DFT results

Task: estimate the RPBE result for the (11-20) surface plane of GaAlNP (#156) (t_film = 8.6 Å) (remark: doubtful: it includes the strain energy of another functional's geometry).
Answer: E_surf 0.0 J m-2

Q: What does DFT-LDA give for the (100) surface plane of WGeSi (#107) (t_film = 6.5 Å) (remark: doubtful: it includes the strain energy of another functional's geometry)?
A: The E_surf is 2.7 J m-2.